Crystal; Space group; Case; Theory; Remark; Result
gaseous Mo(CO)2(PH3)⁺; -; doublet, cation of: dicarbonyl(phosphine)molybdenum; ωB97X-D3(BJ); a ground state's spin is unsure; "centre-to-ligand Mo–C distance 1.945 Å; internuclear separation R(Mo–P) 2.400 Å; angle subtended at Mo by two C atoms 80 °; θ(C–Mo–P) 88 °"
transition state of the gas-phase ligand exchange Mo(CH2CHCH2)Cp(CO)2 + Zn(C2H5)2 → Mo(C2H5)Cp(CO)2 + Zn(CH2CHCH2)(C2H5); -; singlet pathway, elementary step 2 of 2; ωB97X-D3(BJ); -; "Mo-C internuclear distance for the bond broken in going from reactants to products 2.50 Å; Mayer bond order (MBO) of the Mo–C bond cleaved during the reaction 0.73; Zn-C internuclear distance for the bond broken in going from reactants to products 2.44 Å; Mayer bond order (MBO) of the Zn–C bond cleaved during the reaction 0.22; r(Mo–C) for the bond made in the reaction 2.36 Å; Mayer bond order of the Mo–C bond formed in the reaction 0.72"
transition state of the gas-phase protolysis Mo(CH2CHCH2)Cp(CO)2 + HI → Mo(CH2CHCH2)I(CO)2 + CpH; -; singlet pathway; ωB97X-D3(BJ); -; "interatomic distance R(Mo-C) of the cleaving bond 2.27 Å; Mayer bond order of the scissile molybdenum–carbon bond 2.19; interatomic distance R(H-I) of the cleaving bond 2.25 Å; Mayer bond order of the scissile hydrogen–iodine bond 0.41; Mo-I distance (forming bond) 4.06 Å; Mayer bond order between the bond-forming Mo and I atoms 0.07"
gas-phase protolysis MoCp(CO)2(NO) + HI → MoI(CO)2(NO) + CpH; -; -; ωB97X-D3(BJ); -; "length of the reacting Mo–C bond in the first reactant 2.34 Å; Mayer's bond order for the reacting molybdenum-carbon bond in the first-listed reactant 1.78; Mo partial charge in the first reactant (Hirshfeld scheme) 0.36 e; R_H–I (reacting bond in reactant 2) 1.61 Å; Mayer bond order of the reacting H-I bond in the second reactant 0.99"
gas-phase protolysis Mo(CH2CHCH2)Cp(CO)2 + HCOOH → Mo(HCOO)Cp(CO)2 + CH3CHCH2; -; -; ωB97X-D3(BJ); -; "length of the reacting Mo–C bond in the first reactant 2.20 Å; Mayer's bond order for the reacting molybdenum-carbon bond in the first-listed reactant 1.98; Mo partial charge in the first reactant (Hirshfeld scheme) 0.38 e; R_H–O (reacting bond in reactant 2) 0.97 Å; Mayer bond order of the reacting H-O bond in the second reactant 0.95"
the transition state of the gas-phase ligand exchange Mo(CH2CHCH2)Cp(CO)2 + Al(CH3)3 → Mo(CH2CHCH2)(CH3)(CO)2 + Al(CH3)2Cp; -; singlet path, step 1 of 2; ωB97X-D3(BJ); -; "Mo-C internuclear distance for the bond broken in going from reactants to products 2.42 Å; Mayer bond order (MBO) of the Mo–C bond cleaved during the reaction 1.11; Al-C internuclear distance for the bond broken in going from reactants to products 2.00 Å; Mayer bond order (MBO) of the Al–C bond cleaved during the reaction 0.89; r(Mo–C) for the bond made in the reaction 2.85 Å; Mayer bond order of the Mo–C bond formed in the reaction 0.23"
vapor-phase conversion of MoO2I2 and Zn(C2H5)2 into MoO2(C2H5)I and Zn(C2H5)I by exchange of ligands; -; -; ωB97X-D3(BJ); -; "interatomic distance R(Mo-C) of the newly created bond in the first product 2.09 Å; Mayer bond order between the newly bonded Mo and C atoms in the first product 1.03; Mo Hirshfeld charge (first product) 0.81 e; length of the new zinc–iodine bond in the second reaction product 2.42 Å; BO_Mayer(Zn–I) of the new bond in product 2 1.10; Hirshfeld charge on Zn in the second product 0.45 e"
gaseous MoMeCl2⁻; -; quintet, anion of: dichloro(methyl)molybdenum; ωB97X-D3(BJ); -; "internuclear separation R(Mo–C) 2.144 Å; centre-to-ligand Mo–Cl distance 2.422 Å; smallest C–Mo–Cl bond angle 100 °; widest C–Mo–Cl angle 102 °; angle subtended at Mo by two Cl atoms 158 °"
intermediate of the gas-phase ligand exchange MoHCp(CO)3 + AlH3 → MoH2(CO)3 + AlH2Cp; -; singlet state, after bond formation but before bond cleavage; ωB97X-D3(BJ); -; "Mo-C internuclear distance for the bond broken in going from reactants to products 2.64 Å; Mayer bond order (MBO) of the Mo–C bond cleaved during the reaction 0.49; Al-H internuclear distance for the bond broken in going from reactants to products 1.71 Å; Mayer bond order (MBO) of the Al–H bond cleaved during the reaction 0.54; r(Mo–H) for the bond made in the reaction 1.88 Å; Mayer bond order of the Mo–H bond formed in the reaction 0.41"
gas-phase protolysis MoH2Cp2 + HCl → MoH2CpCl + CpH; -; -; ωB97X-D3(BJ); -; "length of the reacting Mo–C bond in the first reactant 2.22 Å; Mayer's bond order for the reacting molybdenum-carbon bond in the first-listed reactant 2.41; Mo partial charge in the first reactant (Hirshfeld scheme) 0.35 e; R_H–Cl (reacting bond in reactant 2) 1.28 Å; Mayer bond order of the reacting H-Cl bond in the second reactant 0.99"
transition state of the gas-phase protolysis Mo(CH2CHCH2)Cp(CO)2 + N2H4 → Mo(NH2NH)Cp(CO)2 + CH3CHCH2; -; singlet pathway; ωB97X-D3(BJ); -; "interatomic distance R(Mo-C) of the cleaving bond 2.51 Å; Mayer bond order of the scissile molybdenum–carbon bond 0.78; interatomic distance R(H-N) of the cleaving bond 1.44 Å; Mayer bond order of the scissile hydrogen–nitrogen bond 0.30; Mo-N distance (forming bond) 2.14 Å; Mayer bond order between the bond-forming Mo and N atoms 0.71"
gaseous Mo(C6H6)2⁺; -; doublet, cation of: bis(benzene)molybdenum; ωB97X-D3(BJ); -; "centre-to-ligand Mo–C distance 2.269 Å; C6H6-Mo-C6H6 angle 180 degrees"
copper; Fm-3m, cubic; substitutional-interstitial Mo-C pair (Mo on the Cu site), 108-atom host supercell; r²SCAN; -; Mo–C interatomic distance (most energetically favourable geometry identified) 1.88 Å
gaseous Mo(iPr)Cl5⁻; -; doublet, anion of: pentachloro(isopropyl)molybdenum; ωB97X-D3(BJ); -; "centre-to-ligand Mo–C distance 2.164 Å; shortest Mo–Cl bond length (central atom to ligand) 2.329 Å; longest Mo–Cl distance from the central atom to a ligand 2.424 Å; smallest C–Mo–Cl bond angle 75 °; widest C–Mo–Cl angle 153 °; narrowest Cl–Mo–Cl angle 78 °"
gas-phase ligand exchange Mo(CH2CHCH2)Cp(CO)2 + AlH3 → MoHCp(CO)2 + AlH2(CH2CHCH2); -; -; ωB97X-D3(BJ); -; "length of the reacting Mo–C bond in the first reactant 2.20 Å; Mayer's bond order for the reacting molybdenum-carbon bond in the first-listed reactant 1.98; Mo partial charge in the first reactant (Hirshfeld scheme) 0.38 e; R_Al–H (reacting bond in reactant 2) 1.59 Å; Mayer bond order of the reacting Al-H bond in the second reactant 0.95; Hirshfeld charge on Al in the second reactant 0.49 e"
the gas-phase reaction MoO2Br2 + Si(CH3)(OSiH3)3 → MoO2(CH3)Br + SiBr(OSiH3)3; -; "second reactant: a molecular model of a methyl; surface modeled: a low-k organosilicate"; ωB97X-D3(BJ); -; "interatomic distance R(Mo-C) of the newly created bond in the first product 2.09 Å; Mayer bond order between the newly bonded Mo and C atoms in the first product 1.07; Mo Hirshfeld charge (first product) 0.86 e; length of the new silicon–bromine bond in the second reaction product 2.22 Å; BO_Mayer(Si–Br) of the new bond in product 2 1.08; q(Si) (Hirshfeld, reaction site, second product) 0.55 e"
gaseous Mo(CO)(PF3)⁻; -; doublet, anion of: carbonyl(trifluorophosphine)molybdenum; ωB97X-D3(BJ); -; "internuclear separation R(Mo–C) 1.861 Å; internuclear separation R(Mo–P) 2.144 Å; θ(C–Mo–P) 82 °"
initial complex of MoOF4 with AlH(CH3)2 on the gas-phase ligand-exchange pathway to MoH(O)F3 + Al(CH3)2F; -; 2S+1 = 1; ωB97X-V; -; "d(Mo–C) of the additional bond between the reactants 2.54 Å; Mayer bond order of the extra molybdenum–carbon bond connecting the two reactant fragments 0.49; sum of Hirshfeld charges on the atoms of the first reactant 0.09 e"
the gas-phase ligand exchange Mo(CH2CHCH2)Cp(CO)2 + AlH3 → MoH(CH2CHCH2)(CO)2 + AlH2Cp; -; -; ωB97X-D3(BJ); -; "length of the reacting Mo–C bond in the first reactant 2.29 Å; Mayer's bond order for the reacting molybdenum-carbon bond in the first-listed reactant 1.94; Mo partial charge in the first reactant (Hirshfeld scheme) 0.38 e; R_Al–H (reacting bond in reactant 2) 1.59 Å; Mayer bond order of the reacting Al-H bond in the second reactant 0.95; Hirshfeld charge on Al in the second reactant 0.49 e"
gaseous MoEtCl3; -; name: trichloro(ethyl)molybdenum; ωB97X-D3(BJ); -; "centre-to-ligand Mo–C distance 2.056 Å; centre-to-ligand Mo–Cl distance 2.241 Å; smallest C–Mo–Cl bond angle 103 °; widest C–Mo–Cl angle 105 °; narrowest Cl–Mo–Cl angle 113 °; maximum Cl-Mo-Cl angle 116 °"
the gas-phase protolysis Mo(CH2CHCH2)Cp(CO)2 + HCOOH → Mo(CH2CHCH2)(HCOO)(CO)2 + CpH; -; -; ωB97X-D3(BJ); -; "length of the reacting Mo–C bond in the first reactant 2.29 Å; Mayer's bond order for the reacting molybdenum-carbon bond in the first-listed reactant 1.94; Mo partial charge in the first reactant (Hirshfeld scheme) 0.38 e; R_H–O (reacting bond in reactant 2) 0.97 Å; Mayer bond order of the reacting H-O bond in the second reactant 0.95"
the gas-phase protolysis Mo(CH2CHCH2)Cp(CO)2 + N2H4 → Mo(CH2CHCH2)(NH2NH)(CO)2 + CpH; -; -; ωB97X-D3(BJ); -; "length of the reacting Mo–C bond in the first reactant 2.29 Å; Mayer's bond order for the reacting molybdenum-carbon bond in the first-listed reactant 1.94; Mo partial charge in the first reactant (Hirshfeld scheme) 0.38 e; R_H–N (reacting bond in reactant 2) 1.02 Å; Mayer bond order of the reacting H-N bond in the second reactant 0.99"
the transition state of the gas-phase protolysis MoH2Cp2 + HCOOH → MoH2(HCOO)Cp + CpH; -; triplet path; ωB97X-D3(BJ); -; "interatomic distance R(Mo-C) of the cleaving bond 2.37 Å; Mayer bond order of the scissile molybdenum–carbon bond 0.89; interatomic distance R(H-O) of the cleaving bond 1.22 Å; Mayer bond order of the scissile hydrogen–oxygen bond 0.47; Mo-O distance (forming bond) 2.14 Å; Mayer bond order between the bond-forming Mo and O atoms 0.34"
gaseous MoMe3; -; name: trimethylmolybdenum; ωB97X-D3(BJ); -; "centre-to-ligand Mo–C distance 2.097 Å; angle subtended at Mo by two C atoms 114 °"